[PBE] BiScO3 (R3c): formation energy = -2.37 eV per atom